Calculated properties

Formula, Symmetry, Method, E_form [eV/atom]
HfZrCu, "P4/mmm, tetragonal", BEEF-vdW, -0.2
LuGaNb2O8, "Cm, monoclinic", PBEsol, -2.7
WCoPt, Imm2, PET-OMat-S (machine-learned potential), -0.2
ScGeNO2, "Imma, orthorhombic", BEEF-vdW, -1.6